Compound & Symmetry & Functional & Result \\
\hline
C5H8N4O4 & Cc & r²SCAN with spin–orbit coupling & spin splitting of the valence band 0.00 meV; conduction-band spin splitting 0.00 meV \\
B19 RhMo & Pmma & DFT (r2SCAN) & unscreened intraband plasma energy 7.02 eV; lowest bare plasma energy over all polarisations 6.56 eV; first (lowest) plasmon energy 10.67 eV; absorptance averaged over the solar spectrum in the opaque limit 35 %; T_vis of a 10 nm film 10 %; hyperbolic spectral bandwidth Δ(ħω) 0.00 eV \\
In5Mn2Ti4 & P2/m & DFT (r2SCAN) & volume dependence of the magnetic moment, ∂ln m/∂ln V 1.77; bulk modulus (K) 82.2 GPa \\
ordered Cd0.5Zn0.5O & Cm & r²SCAN with spin–orbit coupling & E_g (r2SCAN+SOC) 0.40 eV \\
EuRbFr2Cl6 & R-3m & r²SCAN+rVV10 & chlorine electric field gradient (V_zz) 2.78 ×10²¹ V/m²; electric field gradient asymmetry η at the chlorine nucleus 0.07; Cl quadrupolar coupling magnitude 5.49 MHz; position of the highest-frequency peak in the chlorine NQR spectrum 2.75 MHz \\
beta-silver metavanadate & Cm & DFT (r2SCAN) & average Bader charge of Ag 0.79 e; average Bader charge of V 2.28 e; average Bader charge of O -1.02 e \\
Pd6GeSi2 & P-62m & DFT (r2SCAN) & E_f -0.61 eV atom⁻¹ \\
CuAu3Al & C2/m & DFT (r2SCAN) & atomic volume 16.1 A^3/atom \\
Eu2Mo4O15 & P-1 & DFT (r2SCAN) & valence-band effective DOS at 300 K 8.1e+20 cm^-3; energy separation to the next valence band of the same spin 0.00 eV; energy spacing ΔE between the α- and β-spin valence-band tops 0.09 eV \\
Ga3CoHf3Ge2 & P-62m & DFT (r2SCAN) & atomic volume 16.5 A^3/atom \\
SrGeP2 & I-42d & r²SCAN shifted to the HSE06 gap & n_o(589 nm) 3.51; refractive index along the c axis at 589 nm 3.25 \\
PtCoLa2C & P4/mmm & DFT (r2SCAN) & number of electrons in occupied 5d states per Pt atom 9.0; centroid of the occupied Pt 5d PDOS (E_F = 0) -3.07 eV; number of electrons in occupied 2p states per C atom 3.3; centroid of the occupied C 2p PDOS (E_F = 0) -3.04 eV \\